r²SCAN run on SrCa(CO3)2 (space group Pmc21), at 300 K finished: cutoff frequency for 50% of the phonon heat transport = 65 cm⁻¹, cutoff frequency for 90% of the phonon heat transport = 208 cm⁻¹